Simulation summary

bare Ru(0001), surface Ru atom (bonded to 9 Ru, and to Cl and Mo of the adsorbate; 0.1 Å above the adsorbate-free surface's top heavy atom) beside the adsorbed product of the step MoOCl4 → MoOCl3* + Cl*, coverage 0.99 per nm² by r²SCAN+rVV10 (remark: the product may have lower forms) -> shortest bond length Ru-Ru 2.62 Å, longest bond length Ru-Ru 2.84 Å, bond length Ru-Cl (to the adsorbate) 2.43 Å, bond length Ru-Mo (to the adsorbate) 2.78 Å